First-principles data

Crystal; System; Method; Remark; Isotropic ⁶⁹Ga hyperfine coupling a [MHz]; Axial ⁶⁹Ga hyperfine coupling b (A∥ = a + 2b) [MHz]
gallium mononitride; Mn_Ga-Cd_Ga complex, charge -1, spin 2, about Cs symmetry, nucleus: Ga with 4 N at 1.94 to 1.95 Å, 3.2 Å from the atom with the most spin, mean of 2 alike; r2SCAN on HSE06 geometries; "the isotropic part lacks core polarization; in a test radical the isotropic part was over 25% off the all-electron value"; 15.9; 0.80
gallium monoarsenide; point defect Pt_Ga, charge -2, spin 1/2, about Cs symmetry, nucleus: Ga with 4 As at 2.42 to 2.47 Å, 3.89 Å from the atom with the most spin; HSE06; the isotropic part lacks core polarization; 114; 4.29
monoclinic gallium sesquioxide; Li_Ga-Al_Ga complex, charge 0, spin 1, on the Ga site with 4 O at a mean 1.84 Å and the Ga site with 6 O at a mean 2.00 Å, about C1 symmetry, nucleus: Ga with 4 O at 1.81 to 1.90 Å, 4.69 Å from the atom with the most spin; PBEsol on HSE06 geometries; the isotropic part lacks core polarization; -35.9; 0.72